Calculated properties

| compound | space group | method | remark | magnetic moment per atom [μB/atom] |
|---|---|---|---|---|
| tetragonal TaNi5Te2 | I4/mmm | r2SCAN+D4 | - | 0.0 |
| Mg3Zn7Te2O16 | C2221 | DFT (r2SCAN) | - | 0.0 |
| tetragonal Zn4PSeSCl | I-4 | hybrid DFT (HSE06) | - | 0.0 |
| tetragonal Na2PtCuAl4Ge2 | I4/mmm | DFT-PBEsol | - | 0.0 |
| Na3GaWN4 | Pnna | DFT-PBEsol | - | 0.0 |
| rhombohedral CsCoZr3SiS3 | R-3m | DFT (r2SCAN) | - | 0.0 |
| orthorhombic Cu3VO4 | Pmn21 | r2SCAN+U | - | 0.0 |
| tetragonal Ca3Y2Hf7In2Te5 | I4/mmm | DFT-PBEsol | - | 0.0 |
| NaBaLaWO6 | P21 | r2SCAN+U | - | 0.0 |
| rhombohedral RbKSi4O9 | R3 | DFT (r2SCAN) | - | 0.0 |
| hexagonal OsZn2 | P63/mmc | DFT (r2SCAN) | - | 0.3 |
| cubic NiPSe | P213 | DFT (r2SCAN) | - | 0.0 |
| SnGeO3 | P-31c | DFT (r2SCAN) | - | 0.0 |
| tetragonal K2ZnSnTe4 | I-42m | r2SCAN+rVV10 | - | 0.0 |
| cubic Co3Al4 | Ia-3d | DFT (r2SCAN) | the magnetic order is undecided | 0.0 |
| monoclinic Mg2SbN3 | C2/c | DFT (r2SCAN) | - | 0.0 |